According to WC, K2TeCl4Br2 (space group No. 139) has an electron effective mass m* of 0.54 m0.

At the DFT-PBEsol level, K4Au2PBi (space group No. 38) (uniaxial [100] strain of -2%) shows an electron effective mass m* of 0.30 m0.

At the DFT (r2SCAN) level, Mg2CdZnTe4 (space group Cm) (-1.5% uniaxial strain along [001]) shows an electron effective mass m* of 0.17 m0.

At the LAK level, a 2D sheet of ScSb3Se4Te2 (ΔL/L_0 = +3% along the in-plane direction orthogonal to a shortest lattice vector, other dimensions clamped) shows an electron effective mass m* of 0.22 m0.

At the r2SCAN-L level, CO2 (space group Pa-3) (at 4 GPa) shows an electron effective mass m* of 0.79 m0.

According to TASK, Cs2SF2Br4 (space group No. 139) has an electron effective mass m* of 1.07 m0.

According to TASK, CsSbN2 (space group Fd-3m) has an electron effective mass m* of 0.15 m0.

At the DFT (r2SCAN) level, Mg2CdZn2Se5 (space group No. 119) shows an electron effective mass m* of 0.16 m0.

At the DFT (LDA) level, CaAt2 (space group No. 164) (+1% biaxial strain parallel to (0001)) shows an electron effective mass m* of 0.20 m0.

At the HSE06+D3 level, BTe3O3F15 (space group No. 176) shows an electron effective mass m* of 1.11 m0.

At the r2SCAN+D3(BJ) level, C2Br4 (space group No. 14) (at a pressure of 2 GPa) shows an electron effective mass m* of 1.26 m0.

According to DFT (r2SCAN), Si2GeC3 (space group Cm) (+1.6% biaxial strain in the (100) plane) (remark: doubtful) has an electron effective mass m* of 0.39 m0.

At the PBEsol+D3(BJ) level, ZnGa2S2TeSe (space group No. 1) shows an electron effective mass m* of 0.16 m0.

According to DFT-PBEsol, Cd2Mg6S5Te3 (space group No. 156) (under biaxial strain of +1% in the (0001) plane, other dimensions fixed) has an electron effective mass m* of 0.21 m0.

According to DFT-PBEsol, Zr3GeO8 (space group I-42m) (at 1.5 GPa) has an electron effective mass m* of 1.23 m0.

According to DFT (r2SCAN), SrTa2Sb2O11 (space group No. 8) has an electron effective mass m* of 0.52 m0.